DFT results

formula & symmetry & system & method & γ$_{surf}$ [J/m^2] \\
\hline
TiHf$_{2}$N$_{2}$(201) slab & #12 & - & DFT (r2SCAN) & 2.05 \\
ZrIn$_{7}$Hg$_{16}$Ag$_{8}$Se$_{32}$(101) slab & #1 & - & r2SCAN+rVV10 & 0.38 \\
TbSO$_{3}$F(010) slab & #11 & - & DFT (r2SCAN) & 0.52 \\
CrTe$_{16}$Se$_{7}$O$_{56}$(010) slab & #8 & no spin & r2SCAN+rVV10 & 0.73 \\
Ba2MgB6O12 & R-3 & (10-14) surface & DFT (r2SCAN) & 0.61 \\
Ni$_{12}$Tm$_{2}$As$_{7}$(12$\bar{3}$1) slab & #174 & no spin & DFT (r2SCAN) & 1.19 \\
Cr$_{4}$CaC$_{4}$(310) slab & #87 & - & DFT (r2SCAN) & 1.94 \\
GaY$_{6}$Se$_{3}$S$_{2}$(10$\bar{1}$) slab & #12 & - & r2SCAN+rVV10 & 0.85 \\